[r2SCAN meta-GGA] Zn15RuO16 in P1 (remark: the magnetic order is undecided): net moment = 0.12 μB/atom
[r2SCAN meta-GGA] NiSnS in P213: net moment = 0.00 μB/atom
[r2SCAN+rVV10] Hf2ZrIrN in Cmcm: net moment = 0.00 μB/atom
[r2SCAN meta-GGA] Zr5Ge2Sb2 in Cmce: net moment = 0.00 μB/atom
[HSE06 hybrid DFT] NaSrHfSbO6 in F-43m: net moment = 0.00 μB/atom
[GGA-PBEsol] SrNi4Sn2 in I4/mcm: net moment = 0.00 μB/atom
[r2SCAN+rVV10] Sc5GaS4 in I4/m: net moment = 0.00 μB/atom
[r2SCAN+rVV10] BaPb2Bi2 in R-3m: net moment = 0.00 μB/atom
[r2SCAN meta-GGA] Mg2Rh3P3 in Immm: net moment = 0.00 μB/atom
[r2SCAN meta-GGA] LiV2O4 spinel: net moment = 0.43 μB/atom
[r2SCAN meta-GGA] Ga35CrN36 in Cm (remark: the magnetic order is undecided): net moment = 0.04 μB/atom
[r2SCAN meta-GGA] FeB-type titanium monoboride: net moment = 0.00 μB/atom
[r2SCAN+rVV10] ordered Sn0.125Si0.875 in P-43m: net moment = 0.00 μB/atom
[r2SCAN meta-GGA] Ta2NbRe in Fm-3m: net moment = 0.00 μB/atom
[r2SCAN+rVV10] Sc2SiSe in R-3m: net moment = 0.00 μB/atom
[r2SCAN+rVV10] La3AgSiSe7 in P63: net moment = 0.00 μB/atom
[r2SCAN meta-GGA] Fe2CoSn in F-43m: net moment = 1.59 μB/atom
[r2SCAN meta-GGA] NaYI4 in P2/c: net moment = 0.00 μB/atom
[GGA-PBEsol] TiNbC2 in R-3m: net moment = 0.00 μB/atom
[r2SCAN meta-GGA] AgAuS2 in C2/m: net moment = 0.00 μB/atom
[r2SCAN meta-GGA] Sc3Se3S in I4_132: net moment = 0.00 μB/atom
[r2SCAN meta-GGA] Sm3Ru in Pnma (remark: 4f moments left out): net moment = 0.00 μB/atom
[r2SCAN meta-GGA] CaPdTeO6 in P-31c: net moment = 0.00 μB/atom
[r2SCAN+rVV10] Ag2ZnGeS4 in Pmn2_1: net moment = 0.00 μB/atom
[GGA-PBEsol] Ti2HgN in P6_3/mmc: net moment = 0.00 μB/atom
[r2SCAN meta-GGA] Cd2UO5 in C2/c: net moment = 0.00 μB/atom
[r2SCAN meta-GGA] Y2ReC2 in Pnma: net moment = 0.00 μB/atom
[r2SCAN+U] CaMnSnO4 in Imma: net moment = 0.00 μB/atom
[r2SCAN meta-GGA] Ni3In in P63/mmc: net moment = 0.00 μB/atom
[r2SCAN meta-GGA] Lu3TlC2 in P6_3/mmc (remark: the magnetic order is undecided): net moment = 0.17 μB/atom
[r2SCAN+rVV10] Pr2Pt4Zn3 in Cmce (remark: 4f moments left out): net moment = 0.00 μB/atom
[r2SCAN meta-GGA] ZrAuZn2 in Fm-3m: net moment = 0.00 μB/atom